Simulation summary

Compound, Space group, System, Method, Theoretical E_gap at the surface [eV]
BaSnAs2O8(100) surface, "C2/m, no. 12", "O-terminated, with O beneath", r²SCAN, 2.27
LaNiSb, F-43m, "(110) surface, ending in LaNiSb over LaNiSb", r²SCAN, 0.32
Te2SO7(100) surface, "Pmn21, no. 31", "O-terminated, with Te beneath", r2SCAN+rVV10, 3.09
barium pyrovanadate(110) surface, "C2/m, no. 12", "O-terminated, with O and Ba beneath", r²SCAN, 3.71
CrLaSrO4(100) surface, "I4mm, no. 107", "CrLaSrO4-terminated, with CrLaSrO4 beneath", r2SCAN+U, 2.08
pyrochlore calcium pyrotantalate(110) surface, -, "terminated by half a plane of O, with half a plane of CaTa, half a plane of O and CaTaO3 beneath", r²SCAN, 2.30
Bi2CoO7S(121) surface, "Pbcm, no. 57", "O-terminated, with Co (out of CoO), O (out of CoO) and BiO beneath", r2SCAN+U+rVV10, 3.05
Ba5Ti2N6, P-1, "(100) surface, ending in Ba over Ba", r²SCAN, 1.00